Computed values

| Compound | Space group | System | Method | Remark | Result | experiment |
|---|---|---|---|---|---|---|
| tetragonal V2CN | P4/mmm, No. 123 | - | PET-OMat-S (machine-learned potential) | - | lowest zone-centre optic mode frequency (negative when imaginary) 93.32 cm-1 | - |
| orthorhombic Nb4CP3 | Pmmm, No. 47 | at 5 gigapascals | PET-MAD-S 1.6 (machine-learned potential) | - | average volume per atom 14.7 Å^3/atom | - |
| cubic CdHg3Se4 | P-43m, No. 215 | -1.5% (001) biaxial strain | PET-MAD-S 1.6 (machine-learned potential) | without LO-TO splitting | highest optical phonon frequency at Γ 177 cm-1 | - |
| tetragonal KLi2BN2 | I4/mmm, No. 139 | - | GW (G₀W₀@PBE) | - | calculated E_gap 5.33 eV | - |
| rhombohedral PtAuCd2Ge2 | R-3m, No. 166 | - | SevenNet-l3i5 (machine-learned potential) | - | lowest zone-centre optic mode frequency (negative when imaginary) 20.45 cm-1 | - |
| orthorhombic Au4In3Sn | Pmm2, No. 25 | - | DFT (PBE) | - | unit-cell edge length a 3.834 Å; cell parameter along the b axis 4.321 Å; length of lattice vector c 10.68 Å; crystal density 11.74 g/cm3; mean NN distance 2.835 Å; shortest Sn–X distance (X in the first shell) 2.838 Å | - |
| tetragonal Al5P4As | I-4, No. 82 | under biaxial strain of -3% in the (001) plane, other dimensions fixed | DFT (PBE) | - | electron effective mass m* 0.31 m0 | - |
| cubic TiCo | Pm-3m, No. 221 | at 8 gigapascals | RPBE | - | average volume per atom 13.0 Å^3/atom | - |
| Rb2TaNbO6 | P4/mmm | - | r2SCAN meta-GGA | - | ΔH_f -2.75 eV atom⁻¹ | - |
| orthorhombic Cd4S3Te | Amm2, No. 38 | +3% (010) biaxial strain | DFT (PBE) | - | orientationally averaged effective hole mass (harmonic average) 0.191 m0; mean in-plane stress (negative in compression) 2.223 GPa | - |
| HfTe2 | - | 2D sheet, both in-plane lattice constants changed by +1% | PW91 | - | electron work function 4.78 eV | - |
| tetragonal Ba3ZrHf2O9 | P4/mmm, No. 123 | - | DFT (PBE) | - | crystal density 7.477 g/cm3; mean NN distance 2.272 Å; unit-cell edge length a 4.204 Å; length of lattice vector c 12.62 Å; Hf-site bond length averaged over the 5 nearest neighbours 2.099 Å | - |
| NiBr2 | - | sheet, -2% uniaxial strain in its plane, at right angles to a shortest lattice vector | DFT (PBEsol) | - | largest local spin magnetic moment μ_spin 1.331 μB; E_strain 2.495 meV/atom; uniaxial stress (tension positive) -1.005 N/m | - |
| orthorhombic InGa3As2Sb2 | Cmm2, No. 35 | under biaxial strain of +2% in the (001) plane, other dimensions fixed | DFT (PBE) | - | E_strain 6.878 meV/atom; mean in-plane stress (negative in compression) 1.945 GPa | - |
| monoclinic In4GaAlN6 | Cm, No. 8 | uniaxial strain ∥ [001]: +2% | PET-OMAD-S (machine-learned potential) | - | E_strain 2.853 meV/atom; uniaxial stress σ (positive in tension) 3.278 GPa | - |
| monoclinic AlBP2 | C2/m, No. 12 | at 4 gigapascals | optB88-vdW | - | density of states N(E) averaged over approximately E_F ± 0.2 eV 0.250 states/eV per atom | - |
| delta-TiN | - | [001] axis strained by +2%, remaining dimensions unchanged | PET-OMat-S (machine-learned potential) | - | E_strain 5.823 meV/atom; uniaxial stress σ (positive in tension) 9.324 GPa | - |
| hexagonal Mn2SeTe | P-6m2, No. 187 | - | DFT (PBE) | doubtful | ΔH_f -0.29 eV atom⁻¹ | - |
| monoclinic W3MnCo4P4 | Pm, No. 6 | -0.8% (010) biaxial strain | DFT (PBEsol) | doubtful | out-of-plane strain ε_⊥ for the (010) orientation 0.926 % | - |
| PtNiGeSi | Pmn21 | -3% uniaxial strain along [010] | DFT (PBEsol) | - | average volume per atom 14.0 Å^3/atom | - |
| rhombohedral TiNbCN | R3m, No. 160 | - | DFT (PBEsol) | - | density of states N(E) averaged over approximately E_F ± 0.2 eV 0.340 states/eV per atom; mean Fermi speed 6.435 10⁵ m/s | - |
| tetragonal MgZn4O5 | I-4m2, No. 119 | - | LAK | doubtful: it includes the strain energy of another functional's geometry | ΔH_f -2.02 eV atom⁻¹ | - |
| Mg2Ni | I4/mcm | - | MACE-MPA-0 (machine-learned potential) | - | Debye temperature (elastic) 357.2 K | Mg2Ni (P6222): Debye temperature = 420 K (Ni-site Debye temperature only, from gamma-ray scattering, nuclear resonant photon scattering) |
| trigonal InGaN2 | P3m1, No. 156 | at 2 gigapascals | r2SCAN meta-GGA | - | average volume per atom 13.3 Å^3/atom | - |